At the transition-state theory on HSE06-D3(BJ)//r²SCAN+rVV10 level, the reaction O-[C3H9Si]* + Hf(NEtMe)4 → O-Hf(NEtMe)3* + [C3H9Si]NEtMe (Hf(NEtMe)4 = tetrakis(ethylmethylamido)hafnium) at a full inhibitor layer of (dimethylamino)trimethylsilane (bound by SiMe3(NMe2) + H* → SiC3H9* + C2H7N; 2.8 per nm²) on amorphous SiO2 film surface with an areal OH density of 4.1/nm² (1.45 nm² periodic slab, gas held at 10 Pa) (remark: not checked against measurements; a higher saddle may lie on the way; from a constrained structure, not a true saddle; one patch of a glass that a learned potential made; the slab has a lower form; with estimated vibrations) shows a log10 k_fwd (k_fwd in s⁻¹, adsorbed reactant) at 250 °C of -18.7.

At the transition-state theory on optB88-vdW//r²SCAN+rVV10 level, the reaction MoOF4 → MoOF3* + F* at a full inhibitor layer of acetic acid (bound by AcOH + NH2* → C2H3O2* + NH3; 4.3 per nm²), less one molecule per cell, on amorphous Si3N4 with 4.3 NH2 and 4.3 NH per 100 Å² of surface (1.16 nm² periodic slab, gas held at 10 Pa) (remark: not checked against measurements; from a constrained structure, not a true saddle; its edge-sharing tetrahedra may be unusually reactive; one patch of a glass that a learned potential made; the slab has a lower form; the true top may be higher; with estimated vibrations) shows a log10 k_fwd (k_fwd in s⁻¹, adsorbed reactant) at 400 °C of 4.7.